DFT results

compound	system	method	remark	result
amorphous InGaZnO4 (a-InGaZnO4)	O atom (bonded to 2 In, 1 Ga and 1 Zn; 3.04 Å from the defect) at an O vacancy holding one H (charge -1; as H on metal; the missing O was bonded to 1 In and 3 Ga; nearest metals Ga at 2.0 Å, Ga at 2.2 Å, Ga at 2.5 Å, In at 2.5 Å and In at 2.9 Å)	r2SCAN	such values missed their lab check; a learned potential made the glass; metals trap two of the electrons, and in HSE06 such forms are almost never as stable as charge +1	C_Q(¹⁷O) 3.63 MHz; electric field gradient asymmetry parameter 0.76
amorphous SiO2 with 4.1 OH per nm²	etch step (*O)SiF3 + H2O(g) → *OH + SiF3(OH)(g) (H2O breaking the last Si-O back bond; once the site has reacted with 2 HF), at a site where one Si atom starts bonded to F at 1.57, F at 1.57, F at 1.57, O at 1.59 Å, 1.45 nm² cell	rev-vdW-DF2//r2SCAN+rVV10	r2SCAN+rVV10 missed its lab check on barriers; one patch of a glass that a learned potential made; one site of one small amorphous model; the surface is metastable, as it has a lower form	Ea from the adsorbed state 1.44 eV; transition-state energy relative to the separated reactants 0.63 eV; reverse barrier from the adsorbed products 1.02 eV